DFT results

Crystal; Case; Method; Cu 4s share of the extra electron's orbital in the relaxed anion [%]; C 2p share of the extra electron's orbital in the relaxed anion [%]; Cu 3d share of the extra electron's orbital in the relaxed anion [%]; Share of the extra electron's orbital in the relaxed anion that lies outside the free atoms' occupied shells [%]; Root-mean-square radius of the extra electron's orbital in the relaxed anion [Å]
gaseous Cu(allyl); name: (allyl)copper; ωB97M-V//ωB97X-D3(BJ); 60; 16; 4; 16; 2.7